With DFT (PBEsol), we obtain for NbSi (Pnma) an electronic DOS in a window of about ±0.2 eV centered on the Fermi energy of 0.558 states/eV per atom and a relative energy vs. the Cmcm polymorph of 15.44 meV per atom. Calculations on MoF3 (C2/m) with r2SCAN+rVV10 yield a calculated band gap Eg of 0.82 eV. With RPA@r2SCAN, we obtain for Heusler TiPd₂Sn (Fm3̄m) a formation energy of -0.68 eV atom⁻¹. Calculations on tetragonal RbVSe₂ (I4̄m2) with WC yield an electronic DOS in a window of about ±0.2 eV centered on the Fermi energy of 0.430 states/eV per atom, an avg. Fermi velocity vF of 2.708 10⁵ m/s, a spin polarization ratio near the Fermi energy of 99.97 % and a largest local magnetic moment (spin contribution) of 2.186 Bohr magnetons. With PBEsol+DMFT, we obtain for hexagonal Ti₂BP (P6₃/mmc) a maximum dynamically screened moment of a d shell in the paramagnetic state of 0.044 Bohr magnetons, a max. instantaneous d moment of 1.544 Bohr magnetons and an effective mass enhancement of 1.089. With EAM (force field), we obtain for tetragonal Ta₄AlW₅ (P4/mmm) (-1% isotropic strain within the (001) plane) a strain energy Es of 3.289 meV per atom and a mean in-plane stress σ∥ (positive = tensile) of -3.102 GPa. Calculations on trigonal CuRh₂ (P3̄m1) (keeping the IrRh₂ lattice) with DFT (r2SCAN) yield a ρab (phonon-limited, 300 K) of 8.830 μΩ-cm, a 300 K lattice-scattering resistivity along c of 9.604 μΩ-cm, an electron-phonon coupling strength λ of 0.315 and a conduction-electron mean free path at 300 K of 7.429 nm. With revTPSS, we obtain for TiTa2W (P4/mmm) a mean atomic volume of 16.8 Å3/atom. Calculations on tetragonal Ti₈CuRuRh₂ (I4/mmm) with DFT (PBEsol) yield a mean atomic volume of 14.8 Å3/atom. With DD-r2SCANH+SOC, we obtain for tetragonal Cs₄RbCuO₂Se (P4/mmm) a calculated band gap Eg of 3.27 eV. With DFT (PBEsol), we obtain for monoclinic RbNa₂Sc₃Se₆ (Cm) a G_VRH of 22.94 GPa, a Young's modulus (Voigt–Reuss–Hill average) of 58.62 GPa, a Poisson's ratio from the Hill-averaged bulk and shear moduli of 0.278, a vL (polycrystal) of 4.212 km/s and a speed of sound (shear waves, polycrystal) of 2.337 km/s. Calculations on orthorhombic SrRhNi (Imma) (keeping the CaRhNi lattice) with DFT (r2SCAN) yield an electronic DOS in a window of about ±0.2 eV centered on the Fermi energy of 0.648 states/eV per atom, a Drude plasma energy ħω_p averaged over directions of 4.099 eV and a directionally averaged resistivity–mean free path product of 12.96 10⁻¹⁶ Ω m². With DFT (LDA), we obtain for cubic Ag₂LaCu (F4̄3m) an electronic DOS in a window of about ±0.2 eV centered on the Fermi energy of 0.593 states/eV per atom and an avg. Fermi velocity vF of 4.612 10⁵ m/s. With DFT (PBEsol), we obtain for cubic IrPtCuGa (F4̄3m) a Debye temperature from elastic constants of 295.0 K. With SevenNet-l3i5 (machine-learned potential), we obtain for tetragonal CsRbLi₂Te₂ (P4mm) a B0 of 14 GPa. Calculations on ScTiRh (P-62m) with DFT (r2SCAN) yield a ρ_calc of 6.011 g/cm³, an avg. NN distance rNN of 2.581 Å, an a-axis lattice constant of 6.494 Å, a unit-cell parameter c of 4.442 Å and an average Rh-site bond length (first coordination sphere) of 2.637 Å. With PBEsol+SOC, we obtain for cubic TiHfNbIr (F4̄3m) an electronic DOS in a window of about ±0.2 eV centered on the Fermi energy of 1.084 states/eV per atom and an avg. Fermi velocity vF of 3.629 10⁵ m/s. With DFT (r2SCAN), we obtain for monoclinic AlTaO₄ (C2/m) (remark: without LO-TO splitting) an ω_max(Γ) of 954 cm-1. Calculations on cubic ScZrRhCu (F4̄3m) (+1.5% isotropic strain within the (001) plane) with DFT (PBEsol) (remark: without LO-TO splitting) yield an ω_max(Γ) of 243 cm-1. Calculations on tetragonal Ba₂Ca₂P₂O (I4/mmm) with DFT (PBEsol) yield a ρ_calc of 4.115 g/cm³, an avg. NN distance rNN of 2.671 Å, an a-axis lattice constant of 4.597 Å, a unit-cell parameter c of 16.53 Å and a mean distance between the calcium site and the 2 closest atoms of 2.299 Å. With DFT (r2SCAN), we obtain for hexagonal CaMgGe (P6₃/mmc) an in-plane ρλ product of 86.53 10⁻¹⁶ Ω m², a bulk resistivity × MFP, c direction of 74.50 10⁻¹⁶ Ω m², a Poisson's ratio from the Hill-averaged bulk and shear moduli of 0.184, a vL (polycrystal) of 5.287 km/s, a speed of sound (shear waves, polycrystal) of 3.289 km/s and a Debye temperature from elastic constants of 377.7 K. Calculations on MnCo2Ga3 (P4/mmm) (-1.2% biaxial strain in the (110) plane) with PET-OMat-S (machine-learned potential) yield a strain energy Es of 2.648 meV per atom and a mean in-plane stress σ∥ (positive = tensile) of -2.907 GPa. With DFT (PBEsol), we obtain for tetragonal Hg₂SSe (I4̄2d) a G_VRH of 15.02 GPa, a Young's modulus (Voigt–Reuss–Hill average) of 41.35 GPa, a C11 of 66.34 GPa, a C12 of 50.37 GPa, a C13 of 50.48 GPa and a C33 of 66.09 GPa. With HISS, we obtain for tetragonal PbSn₄SeTe₄ (I4mm) a calculated direct gap Eg,dir of 0.478 eV.